Calculated properties

HSE predicts that Pt on Ga's site in wurtzite GaN (P63mc) (charge -1, spin 1, about C3v symmetry, nucleus: Ga with 4 N at 1.90 to 1.96 Å, 3.42 Å from the atom with the most spin, mean of 3 alike) (remark: the isotropic part lacks core polarization) has an isotropic ⁶⁹Ga hyperfine coupling a of -15.6 MHz and an axial ⁶⁹Ga hyperfine coupling b (A∥ = a + 2b) of 0.58 MHz.